F_O in a-InGaZnO4 (at an O site originally bonded to Ga at 1.83 Å, Ga at 1.85 Å, Zn at 1.96 Å, Fermi level at the conduction band minimum, against ½F2 and ½O2) was studied in DD-PBE0 (remark: a learned potential made the glass; not checked against measurements; one site in one model; the ion has left its site, so it's more like an interstitial near a neutral vacancy), where its charged-state formation energy (q = -1) equals 0.58 eV.

The reaction Si-O + HF → Si-F + H-O of one molecule with one Si-O bond in amorphous Si44O66 (SiOₓ, x = 1.5) (at one 1.66 Å bond picked for a low transition state, with the attacked Si bonded to 3 O and 1 Si, and the leaving O to 2 Si at an angle of 121° to the bond) was studied in r2SCAN on r2SCAN+rVV10 geometries (remark: the same calculation in r2SCAN+rVV10 missed its lab check on reaction energies; the glass is a bond-switching model), where its E(product) − E(empty glass) − E(free molecule) equals -0.29 eV.

An O-on-S substitution complexed with a P-on-S substitution in 2H-MoS2 (space group P6_3/mmc, #194) (2H polytype, at the measured lattice, charge -1, atom: O with 3 Mo at 2.06 Å, part of the defect) was studied in r2SCAN ΔSCF (remark: such values missed their lab check), where its O 1s binding energy minus that of oxygen substituting for sulfur in charge state 0 equals -0.48 eV, its initial-state contribution to the O 1s core-level shift relative to substitutional O on the S site in charge state 0 equals -0.48 eV and its O 1s XPS shift due to final-state effects (referenced to oxygen substituting for sulfur in the 0 charge state) equals 0.00 eV.

the Mo(110)/MoO2/Mo(110) heterostructure with bcc Mo and a melt-and-quench MoO2 layer of about 14 Å (the lowest in energy of 3 small samples, listed from the bottom up, close-packed rows parallel) was studied in r2SCAN + Landauer transport (remark: this method missed its lab check on sharp joins of pure metals; a learned potential made the glass), where its specific resistance equals 57.0 fΩ m², its mean reflection coefficient for electrons equals 98.5 % and its Landauer–Büttiker conductance per unit area equals 0.01727 ×10¹⁵ S/m².

the aqueous cleavage of the Ga-O bond of Ga(OH)2(H2O)-OZn(OH)(H2O)2 (a cluster model of an oxide of In, Ga, Zn or Sn, such as IGZO or ITO) by oxalic acid (3 further explicit waters, etchant at 1 mol/L, a path on which the metal first binds the new group) was studied in ωB97M-V/SMD//B3LYP-D4 (remark: this method missed its lab check; includes the metal's uptake of water; the metal may hold too few waters; forms with a further bridge, which can be much lower, were left out), where its complexation free energy at 25 °C (reactant complex minus separated reactants) equals -38.4 kJ/mol, its free-energy difference at 25 °C (first intermediate, with the bond intact and a non-water entering group attached to the metal, minus separated reactants) equals -47.6 kJ/mol, its second-intermediate free energy referenced to the free reactants (bond not yet broken, entering group other than water bonded to the metal, 25 °C) equals -69.4 kJ/mol, its Gibbs free energy of the third intermediate (bond intact, new non-water ligand on the metal) relative to the separated reactants at 25 °C equals -38.7 kJ/mol and its ΔGPC relative to isolated reactants (T = 25 °C) equals -44.0 kJ/mol.

A B-on-Si substitution complexed with a vacant Si site in zincblende SiGe (an ordered alloy, charge -1, spin 1, about Cs symmetry, nucleus: B with 4 Ge at 2.08 to 2.19 Å, part of the defect, 5.89 Å from the atom with the most spin) was studied in PBEsol on HSE06 geometries, where its isotropic component of the boron-11 hyperfine interaction equals 0.40 MHz, its b(¹¹B) (A∥ = a + 2b) equals 0.38 MHz, its ¹¹B nuclear quadrupole coupling eQV_zz/h equals 0.49 MHz and its spin density integrated over the atom's Voronoi cell equals 0.010 electrons.

A surface O atom (bonded to 2 La, and to Hf of the adsorbate; 0.9 Å above the adsorbate-free surface's top heavy atom) beside the adsorbed product of the step HfCl4 → HfCl3* + Cl* on hexagonal La2O3 with a bare (0001) surface (coverage 0.83 per nm²) was studied in r2SCAN ΔSCF on r2SCAN+rVV10 geometries (remark: its lab check passed, but had no case like this; the substrate's O line converged slowly; the product may have lower forms; a little less sure, as it converged slowly), where its XPS chemical shift of O 1s from the substrate component equals 1.23 eV and its O 1s XPS shift due to final-state effects, measured from the substrate's own peak equals 0.32 eV.

the aqueous cleavage of the Hf-O bond of Hf(OH)3-OZr(OH)3 (a cluster model of doped or mixed HfO2) by HF with H3O⁺ (3 further explicit waters, etchant at 1 mol/L, its parts already together, a second alternative to the lowest path found, a path on which the metal first binds the new group) was studied in LC-ωPBE-D3(BJ)/SMD//B3LYP-D4 (remark: this method missed its lab check; the metal has fewer neighbors than in many solids, so may react far more easily than its film; the metal may hold too few waters; ωB97M-V's barriers on metals are below measured ones; forms with a further bridge, which can be much lower, were left out), where its ΔG‡(25 °C, largest rise from reactants or any earlier minimum) equals 77.0 kJ/mol.

Within r2SCAN+rVV10//rev-vdW-DF2, the TiF4 + SiH3 → TiF3 + SiH3F reaction with all species adsorbed on Si-terminated TiSi2(111) in the C54 structure (remark: the same calculation in rev-vdW-DF2 missed its lab check; only an estimate, as no saddle converged) is found to have a barrier height from the separately adsorbed reactants of 0.45 eV.

The reaction CHO2* + H2O → HCOOH + OH* at a full inhibitor layer of HCOOH (bound by HCOOH + NH2* → CHO2* + NH3; 4.3 per nm²) on amorphous Si3N4 surface with 4.3 NH2 nm⁻² and 4.3 NH nm⁻² (1.16 nm² cell) was studied in ωB97M-V//r2SCAN+rVV10 (remark: r2SCAN+rVV10 missed its lab check on layers' densities and losses; its edge-sharing tetrahedra may be unusually reactive; one patch of a glass that a learned potential made; the slab has a lower form), where its reaction barrier from the adsorbed state equals 0.89 eV, its apparent activation energy relative to the separated reactants equals 0.35 eV, its ΔE_rxn (separated reactants → adsorbed products) equals -0.23 eV, its overall reaction energy, separated reactants to separated products equals -0.07 eV and its energy cost of desorbing the volatile by-product equals 0.16 eV.

A free-standing 0.7 nm thick (110) film of Ta (space group Im-3m) (3 atomic layers) was studied in RPBE on rescaled r2SCAN geometries (remark: this method missed its lab check on elements' work functions), where its WF equals 4.65 eV.

Within r2SCAN molecular dynamics, one impact of a neutral 5 eV F atom on clean (110) surface of molybdenum (incident along the normal, aimed at a point 0.1 Å from the highest Mo atom, on a line that passes 0.10 Å from Mo at the top and 1.47 Å from Mo 2.1 Å below the top, slab at 0 K) (remark: not checked against measurements; one trajectory, not a mean) is found to have a number of substrate bonds left broken of 0.00.

The reaction HCl(g) → HCl(surface, split or whole) on Si(100)-(2×1), with one H on each dimer atom, after adsorbing 0.8 HCl per nm² (1.18 nm² cell) was studied in rev-vdW-DF2//r2SCAN+rVV10 (remark: r2SCAN+rVV10 missed its lab check on metals; a rebuilt layer, which a real surface needn't reach), where its mean reaction energy between zero coverage and this coverage equals -1.02 eV.

Within r2SCAN on HSE06 geometries, C on Al's site next to a vacancy of Al in alpha-Al2O3 (space group R-3c) (charge +3, spin 5/2, about C1 symmetry, nucleus: C with 3 O at 1.28 to 1.29 Å, part of the defect, 6.48 Å from the atom with the most spin) (remark: in a test radical the isotropic part was over 25% off the all-electron value) is found to have an isotropic HFCC for ¹³C of -0.01 MHz and an anisotropic ¹³C HFC A_aniso (A∥ = A_iso + 2A_aniso) of 0.18 MHz.

gaseous SnMe3Ph (name: trimethyl(phenyl)tin) was studied in ωB97M-V//ωB97X-D3(BJ) (remark: not checked against measurements; the ion is at best metastable), where its adiabatic electron affinity equals -0.61 eV and its vertical electron detachment energy of the anion equals 0.70 eV.

Within transition-state theory on r2SCAN+rVV10, the reaction BuNH2 → C4H10N* + H* (by C-H scission, on the surface's metal atoms; BuNH2 = butylamine) on clean TiN (100) facet (1.16 nm² cell, gas at 10 Pa) (remark: this method missed its lab check on sticking probabilities; assumes that the H is carried off) is found to have a log10 of the net turnover frequency in s⁻¹ at 150 °C, neglecting competing reactions of -6.6, a log10 of the net turnover frequency in s⁻¹ at 250 °C, neglecting competing reactions of -4.6, a log10 of the net turnover frequency in s⁻¹ at 350 °C, neglecting competing reactions of -4.1 and a log10 of the net turnover frequency in s⁻¹ at 450 °C, neglecting competing reactions of -3.7.

Within LAK on r2SCAN geometries, a metal with a share of the trapped electrons at interstitial H (charge -1; with two electrons trapped on metals) in amorphous In-Zn oxide (In:Zn = 1:3) (remark: such values missed their lab check; a learned potential made the glass; most sites may ionize in a larger cell; some sites include a lasting rearrangement of the glass; most sites are probably less stable than at charge +1) is found to have a mean absolute ⁶⁷Zn quadrupolar coupling constant C_Q over 9 sites where that atom is Zn of 20.0 MHz, an unsigned ⁶⁷Zn QCC (C_Q), min. over 9 Zn sites of 11.4 MHz, a largest absolute ⁶⁷Zn NQCC (C_Q) of 9 sites with Zn in that position of 34.7 MHz and a SD (1σ) of abs(C_Q) for ⁶⁷Zn over 9 Zn sites of 7.9 MHz.

The reaction Si-H + HBr → Si-Br + H2 of one molecule with one Si-H bond in amorphous SiN:H containing 20 at.% hydrogen (modeled as Si44N62H26) (at one 1.47 Å bond picked as typical, with the attacked Si bonded to 1 H and 3 N, and the leaving H to 1 Si, before the molecule comes) was studied in r2SCAN+rVV10 (remark: the glass is a bond-switching model), where its atoms-in-molecules (AIM) charge on the Si undergoing attack equals 2.98 e and its atoms-in-molecules (AIM) net charge of the leaving hydrogen equals -0.68 e.

Within transition-state theory on r2SCAN+rVV10, the reaction Si-N + HCl → Si-Cl + H-N of one molecule with one Si-N bond in amorphous SiCN:H with a hydrogen content of 39 at.% (simulation cell Si36N22C28H54) (at one 1.77 Å bond picked as typical, with the attacked Si bonded to 3 N and 1 C, and the leaving N to 3 Si at angles of 118° and 122° to the bond) (remark: not checked against measurements; the glass is a bond-switching model; the highest of 2 saddles; rough, as the saddle's unstable mode wasn't resolved; no tunnelling or back reaction) is found to have a base-10 logarithm of the per-bond reaction rate in s⁻¹ under equilibrium with the gas phase (p = 1 bar, T = 400 °C) of 1.8 and a base-10 logarithm of the per-bond reaction rate in s⁻¹ under equilibrium with the gas phase (p = 1 bar, T = 900 °C) of 3.3.

An O atom (bonded to 3 Ga; 2.69 Å from the defect) at an O vacancy holding two H (charge 0; as two H on metals; the missing O was bonded to 3 Ga; nearest metals Ga at 1.8 Å, Ga at 1.8 Å, Ga at 2.5 Å, Ga at 3.1 Å and Ga at 3.5 Å) in amorphous Ga2O3 was studied in LAK on r2SCAN geometries (remark: such values missed their lab check; a learned potential made the glass), where its ¹⁷O quadrupolar coupling constant C_Q equals 5.11 MHz.

The reaction P=O + NH3 → P(NH2)-OH of one molecule with one P=O bond in P-doped silica glass (PSG, atomic P/Si = 1/8, Si32P4O74 supercell) (at one 1.46 Å bond picked as typical, with the attacked P bonded to O at 1.46, O at 1.55, O at 1.57 and O at 1.58 Å, and the double bond's O to 1 P) was studied in PBE0-D3(BJ) on r2SCAN+rVV10 geometries (remark: the glass is a bond-switching model), where its computed supercell bandgap at the Γ point prior to insertion of the molecule equals 7.32 eV, its computed HOMO–LUMO gap of the reactant-complex cell at Γ equals 7.37 eV, its computed zone-centre energy gap of the cell at the reaction's saddle point equals 6.72 eV and its computed Eg(Γ) of the product cell equals 7.15 eV.

Within transition-state theory on r2SCAN+rVV10, the reaction O-H* + MoCl5 → O-MoCl4* + HCl at a full inhibitor layer of trimethoxy(phenyl)silane (bound by SiPh(OMe)3 + H* → SiC8H11O2* + CH4O; 2.1 per nm²) on a-SiO2 with an OH site density of 4.1 sites/nm² (1.45 nm² cell, gas at 10 Pa) (remark: not checked against measurements; an unconfirmed saddle; one patch of a glass that a learned potential made; the slab has a lower form; with estimated vibrations) is found to have a log10 of the net turnover frequency in s⁻¹ at 250 °C, neglecting competing reactions of -2.2, a log10 of the net turnover frequency in s⁻¹ at 400 °C, neglecting competing reactions of -2.0 and a log10 of the net turnover frequency in s⁻¹ at 550 °C, neglecting competing reactions of -1.7.

The reaction Hf* + 4 F* + CH4(g) → Hf vacancy + HfF3(CH3)(g) + HF(g) at a top Hf atom (originally bonded to 5 F and 1 O) on amorphous HfO2 with 6.7 F per nm² (1.19 nm² cell) was studied in HSE06-D3(BJ)//r2SCAN+rVV10 (remark: r2SCAN+rVV10 missed its lab check on which materials etch; one patch of a glass that a learned potential made; the surface is metastable, as it has a lower form), where its overall energy of reaction per atom etched equals 6.13 eV.

the gas-phase reaction Rh(EtCp)(cod) + H2 → RhH(cod) + EtCpH (cod: 1,5-cyclooctadiene) was studied in PBE0-D3(BJ) (remark: not checked against measurements; the saddle lies below the separated products; oxidative addition wasn't searched), where its enthalpy of activation at 298 K (one step, relative to separated reactants) equals 144.4 kJ/mol and its ΔS‡ (298 K, 1 bar), one step, relative to separated reactants equals -110 J/(mol K).

Within HSE06 on r2SCAN geometries, the extrinsic stacking fault on (0001) in Ge (space group P63/mmc) (repeated every 56 Å) is found to have a computed bandgap of the fault-free crystal of 0.397 eV.

the gas-phase dissociation Si(O)HMe⁻ → Si(O)H⁻ + CH3 was studied in ωB97M-V//ωB97X-D3(BJ) (remark: not checked against measurements), where its energy of dissociation at 0 K equals 2.04 eV.

Within r2SCAN on r2SCAN+rVV10 geometries, a surface O atom (bonded to 2 H and Zn; donating an H bond to O, donating an H bond to S; 0.6 Å above the adsorbate-free surface's top heavy atom) beside reacted H2S (split into SH (on Zn) and H (on O)) on hydroxylated wz-ZnO(0001) (5.6 μ-OH nm⁻²) (coverage 0.92 per nm²) (remark: the slab has an unscreened polarization field; other products may be lower) is found to have a ground-state QTAIM charge of O of -1.35 e and an O Bader charge (core-hole state, incl. hole charge) of -0.88 e.

the gas-phase reaction MoCl5 + Si(OH)(OSiH3)3 → Mo(OH)Cl4 + SiCl(OSiH3)3 (second reactant: a molecular model of a lone silanol; surface modeled: silica) was studied in PBE0-D3(BJ)//ωB97X-D3(BJ) (remark: not checked against measurements), where its enthalpy of reaction at 298 K equals 5.0 kJ/mol.

Within HSE06 ΔSCF on r2SCAN geometries, an O atom (of a hydroxyl; neighbours In at 2.17 Å (which has 5 O), In at 2.34 Å (6 O), In at 2.59 Å (7 O); H at 0.980 Å; 0.98 Å from the defect) at interstitial H (charge +1; as a hydroxyl; nearest metals In at 2.7 Å, In at 2.7 Å, In at 2.9 Å, Ga at 2.9 Å and In at 3.0 Å) in non-crystalline In-Ga oxide of metal composition In:Ga = 1:1 (remark: a learned potential made the glass; without the cell's charged background, about 0.2 eV higher per unit of positive charge) is found to have an oxygen 1s core-level binding energy minus its mean value in the film without defects of 1.15 eV.

Within optB88-vdW//rev-vdW-DF2, the reaction Rh(EtCp)* + O* → Rh(cyclo[C(CHCH3)CHCHCHCH])* + OH* on Rh(211) (remark: the same calculation in rev-vdW-DF2 missed its lab check) is found to have a barrier height from the separately adsorbed reactants of 1.11 eV.

Within r2SCAN-D4//ωB97X-D3(BJ), the gas-phase dissociative electron attachment e⁻ + C2F3I → CFICF + F⁻ (parent molecule: trifluoroiodoethylene) (remark: not checked against measurements) is found to have a thermochemical threshold at 0 K of 1.95 eV.

Within harmonic transition-state theory on RPBE//rev-vdW-DF2, WO(OH)Cl2* dissociation into WOCl2* and OH* on W(110) (remark: further bonds break past the saddle) is found to have a 200 °C forward rate constant, log10(k/s⁻¹) of 2.0, a 300 °C forward rate constant, log10(k/s⁻¹) of 3.8, a 400 °C forward rate constant, log10(k/s⁻¹) of 5.0 and a base-10 logarithm of the per-site reverse rate constant in s⁻¹ at 300 °C and unit coverages of 3.9.